When As2O3 (amorphous) at ambient pressure is measured, the density is 3738 kg/m³ (298 K).
Q: What does DFT-r2SCAN give for As2O3 (P31c) (at 7.5 GPa)?
A: The lattice parameter along the a axis is 7.268 Å, the lattice parameter c is 5.411 Å, the volumetric mass density is 5.308 g/cm^3, the mean nearest-neighbour (NN) spacing is 1.800 Å, the minimum first-shell distance around O is 1.790 Å and the first-shell O bond distance (max.) is 1.861 Å.

Experiment gives CsICl2 (R-3m) a = 6.328, c = 12.216 Å (CsCl2I type, 299 K) and a density of 3.86 g/cm³.
Task: estimate the DFT-r2SCAN result for CsICl2 (cesium dichloroiodide) (R-3m, #166).
Answer: lattice parameter along the a axis 6.350 Å, lattice parameter c 12.46 Å, volumetric mass density 3.785 g/cm^3, mean nearest-neighbour (NN) spacing 2.838 Å, mean shortest distance from Cl to any other atom 2.560 Å and mean shortest distance from I to any other atom 2.560 Å

Q: What does DFT-r2SCAN give for TiSiC2 (R3m, #160) (external pressure of 3 GPa)?
A: The lattice parameter along the a axis is 3.167 Å, the lattice parameter c is 15.95 Å, the volumetric mass density is 3.594 g/cm^3, the mean nearest-neighbour (NN) spacing is 1.921 Å, the minimum first-shell distance around Si is 1.888 Å and the first-shell Si bond distance (max.) is 1.917 Å.

Q: What does DFT-HSE06 give for FrKI2 (R-3m, #166)?
A: The lattice parameter along the a axis is 5.312 Å, the lattice parameter c is 26.40 Å, the volumetric mass density is 3.984 g/cm^3 and the mean nearest-neighbour (NN) spacing is 3.706 Å.

Q: What does DFT-r2SCAN give for HfZr2CN2 (Immm, #71)?
A: The lattice parameter along the a axis is 3.257 Å, the lattice parameter b is 4.601 Å, the lattice parameter c is 9.800 Å, the volumetric mass density is 9.067 g/cm^3 and the mean nearest-neighbour (NN) spacing is 2.279 Å.

Task: estimate the DFT-r2SCAN result for ordered Mg0.75Hg0.25S (Cmmm, #65).
Answer: lattice parameter along the a axis 7.491 Å, lattice parameter b 10.61 Å, lattice parameter c 3.748 Å, volumetric mass density 4.479 g/cm^3 and mean nearest-neighbour (NN) spacing 2.616 Å

Q: What does DFT-r2SCAN give for NiAu2CuSn2 (Immm, #71) (external pressure of 8 GPa)?
A: The lattice parameter along the a axis is 3.860 Å, the lattice parameter b is 4.100 Å, the lattice parameter c is 12.58 Å, the volumetric mass density is 12.57 g/cm^3, the mean nearest-neighbour (NN) spacing is 2.636 Å and the minimum first-shell distance around Au is 2.587 Å.

Experiment gives NaBr (Fm-3m) a = 5.96 Å (rock-salt (B1), 298 K) and a density of 3.205 g/cm³ (rock salt, 295 K, X-ray density).
Q: What does DFT-r2SCAN give for rock-salt NaBr (Fm-3m)?
A: The lattice parameter along the a axis is 5.932 Å, the volumetric mass density is 3.274 g/cm^3, the mean nearest-neighbour (NN) spacing is 2.966 Å, the minimum first-shell distance around Na is 2.966 Å and the first-shell Na bond distance (max.) is 2.966 Å.

Q: What does DFT-r2SCAN give for ordered In0.75Al0.25P0.75As0.25 (Amm2, #38) (+1.2% isotropic strain within the (010) plane)?
A: The lattice parameter along the a axis is 4.190 Å, the lattice parameter b is 8.193 Å, the lattice parameter c is 11.83 Å, the volumetric mass density is 4.410 g/cm^3, the mean nearest-neighbour (NN) spacing is 2.482 Å and the minimum first-shell distance around Al is 2.397 Å.

Q: What does r²SCAN+D3(BJ) give for BiSbAlS4Br (Cm) (-0.8% biaxial strain in the (001) plane)?
A: The lattice parameter along the a axis is 11.96 Å, the lattice parameter b is 3.697 Å, the lattice parameter c is 9.466 Å, the volumetric mass density is 5.045 g/cm^3, the mean nearest-neighbour (NN) spacing is 2.541 Å and the minimum first-shell distance around Al is 2.381 Å.

Task: estimate the DFT-r2SCAN result for ordered Ba2Si0.5Ge0.5S2Se2 (Pm, #6) (uniaxial [010] strain of +1.5%).
Answer: lattice parameter along the a axis 6.952 Å, lattice parameter b 6.983 Å, lattice parameter c 9.024 Å, volumetric mass density 4.380 g/cm^3, mean nearest-neighbour (NN) spacing 2.509 Å and minimum first-shell distance around Ba 3.204 Å

As measured, ScNi2Si2 (I4/mmm) has a = 3.806, c = 9.579 Å (tetragonal).
Task: estimate the DFT-r2SCAN result for ScNi2Si2 (I4/mmm, #139).
Answer: lattice parameter along the a axis 3.797 Å, lattice parameter c 9.514 Å, volumetric mass density 5.292 g/cm^3 and mean nearest-neighbour (NN) spacing 2.389 Å